With MACE-MPA-0 (machine-learned potential), we obtain for LiSmS2 (space group R-3m) a Hill shear modulus of 23.96 GPa, a Hill-averaged Young's modulus of 60.85 GPa, an elastic constant C11 of 99.79 GPa, an elastic constant C12 of 31.82 GPa, an elastic constant C13 of 20.47 GPa and an elastic constant C33 of 63.67 GPa. With PBEsol, we obtain for Ga2TaSbO8 (space group Cmmm) an E_f of -2.08 eV atom⁻¹. Calculations on nickel carbide (space group P6322) with PET-MAD-S 1.6 (machine-learned potential) yield a cell volume per atom of 9.6 Å³ per atom. Calculations on Sn2Ge2SSe3 (space group I4/mmm) (at 3 GPa) with r2SCAN yield a dilatation ΔV/V of -4.502 %. Calculations on PdCo2Ge2 (space group P4/mbm) with MACE-MPA-0 (machine-learned potential) yield a B_0 of 155 GPa. With r2SCAN-L, we obtain for VPt3 (space group Pm-3m) (remark: doubtful) an avg. Fermi velocity v_F of 2.505 10⁵ m/s. With r2SCAN, we obtain for Ni12AlAgCu2 (space group P-1) (+1.5% biaxial strain in the (010) plane) a maximum distance from Ag to its first-shell neighbors of 2.588 angstrom and an ε_zz (z normal to the (010) plane) of -1.664 %. Calculations on LaPd2Al2 (space group P4/nmm) (+1.5% biaxial strain in the (001) plane, other dimensions held) with HSE06 yield an average DOS within approximately ±0.2 eV of the Fermi level of 0.484 states/eV per atom, a strain energy per atom of 5.517 meV per atom and an average in-plane normal stress (+ tensile, − compressive) of 2.988 GPa. Calculations on SiCl3 (space group R-3) with vdW-DF2 yield a calculated lowest direct bandgap of 4.694 eV. Calculations on VNbO4 (space group C2/c) with LAK (remark: doubtful: it includes the strain energy of another functional's geometry) yield a relative energy E_rel (reference: P-421m structure) of 81.85 meV per atom. Calculations on Nb3WSe6 (space group R3) with PET-OMAD-S (machine-learned potential) (remark: doubtful: it relaxed to a cell whose proportions differ from the given one's by over 8%) yield a lowest zone-center optical phonon frequency (negative if imaginary) of 90.66 1/cm. With PET-OMat-S (machine-learned potential), we obtain for BaAgGa6 (space group P4/mmm) an elastic constant C44 of 19.88 GPa, a Poisson's ratio (Hill) of 0.317, a longitudinal acoustic velocity (polycrystalline average) of 3.449 km/s, an isotropic aggregate V_S of 1.787 km/s and a θ_D from elastic constants of 212.5 K. Calculations on C14 TiCr2 (space group P63/mmc) (-3% biaxial strain in the (0001) plane, other dimensions held) with HISS yield an average DOS within approximately ±0.4 eV of the Fermi level of 0.398 states/eV per atom, a strain energy per atom of 42.60 meV per atom and an average in-plane normal stress (+ tensile, − compressive) of -18.97 GPa. Calculations on C18H24N2O4 (space group P-1) with r2SCAN+D3(BJ) yield a hole effective mass m_h* harmonically averaged over directions of 1.456 m₀. Calculations on LiZrRhSi (space group F-43m) with LDA (VWN) (remark: doubtful) yield a hole effective mass m_h* harmonically averaged over directions of 0.954 m₀. Calculations on ZrTeSe4 (space group C2/m) (+3% biaxial strain in the (100) plane) with v2-sregTM yield an electron effective mass of 0.15 m₀.